Computed values

- A-site-ordered perovskite CaCu3Fe4O12 (Im-3, #204): r2SCAN+U ΔHf -1.5 eV per atom
- ordered La4Sb1.5As1.5 (C2, #5): r2SCAN+rVV10 nearest-neighbour La–As distance 3.01 Å, nearest-neighbour La–Sb distance 3.19 Å